First-principles data

Task: estimate the r²SCAN+rVV10 result for a 2-atom Ir cluster on TiN(111), with a full layer of NH in the places of the next N (remark: an idealized termination; this method missed its lab check; reactions weren't searched for, so a lower one may exist).
Answer: energy of the surface-bond-breaking configuration relative to the lowest-energy intact configuration -2.83 eV

Task: estimate the r²SCAN ΔSCF on r²SCAN+rVV10 geometries result for an N atom (in C6H18HfN3; bonded to 2 C and Hf) of the adsorbed product of the step Hf(NMe2)3* → Hf(NMe2)2* + NMe2* (earlier: Hf(NMe2)4 dissociates at its bond to NMe2) on bare Ge(100), with buckled dimers (p(2×2)) (coverage 0.78 per nm²) (remark: not checked against measurements; the product may have lower forms; less sure, as electrons probably drifted into a level that the hole pulls down).
Answer: N 1s ΔBE (ref.: N bound to 2 C and 1 Hf in gaseous Hf[N(CH3)2]4) 0.53 eV and electronic relaxation contribution to the nitrogen 1s core-electron binding energy shift relative to N bound to 2 C and Hf in gas-phase Hf[N(CH3)2]4 -1.81 eV

Q: What does DD-RSH-CAM give for Pb incorporated on the Cd sublattice in hexagonal cadmium sulphide (remark: a further charge may be stable)?
A: The upper limit of the stable charge-state range is 2 e and the lowest stable defect charge state is 0.00 e.

Task: estimate the RPBE result for Zn substituting for Ni at the Σ3 (111)[1-10] symmetric tilt grain boundary in CsCl-type NiAl (one solute atom per 0.57 nm²) (remark: not checked against measurements; the fracture surfaces are metastable).
Answer: Rice-Wang ΔW_sep per solute, no solute migration to a better surface site after cleavage (< 0 embrittling) -0.81 eV

Task: estimate the RPBE at r²SCAN's lattice result for the Si-Si pair (Si_Ga–Si_Ga) in gallium phosphide (GaP) (charge +1, C2v symmetry, local vibrational mode: the 3rd highest of 6, shared by the defect's Si and Si).
Answer: harmonic mode frequency ω (64-site supercell, Brillouin zone sampled at one point) 451 cm⁻¹

Task: estimate the r²SCAN+rVV10 result for the band of the bend of OH bonded to two Al (mixed with the Al-O stretch of O bonded to two Al and Zn; the 3rd highest in wavenumber of 4 such; 4 modes per cell) at the reacting site after the step O-SiMe3* + ZnEt2 → O-ZnEt* + SiMe3Et (earlier: SiMe3(NMe2) binds at O-H and loses NMe2 as HNMe2) on hydroxylated α-Al2O3(0001), with 15.3 bridging OH per nm² (1.4 nm² cell) (remark: not checked against measurements; the product may have lower forms; less sure, as it couples to atoms that were held).
Answer: absolute IR intensity A per cell (E-field perpendicular to the surface) 45 km/mol

Q: What does HSE06 on r²SCAN geometries give for an O atom (bonded to 4 In at 2.16 to 2.20 Å) in amorphous In2O3 (defect-free, quenched sample 6) (remark: such values missed their lab check; a learned potential made the glass)?
A: The nuclear quadrupole coupling constant C_Q of ¹⁷O is 1.17 MHz.

Task: estimate the DFT-PBEsol result for the band of the Ge-H stretch of GeH bonded to three Si (one mode per cell) at the reacting site after the step O-H* + SiMe3(NMe2) → O-SiMe3* + HNMe2 on Si0.5Ge0.5(100) surface with OH on the dimer Si and H on the dimer Ge, in a zigzag pattern along each row (1.2 nm² cell) (remark: one random arrangement of the alloy; the product may have lower forms).
Answer: harmonic normal-mode frequency 2026 cm⁻¹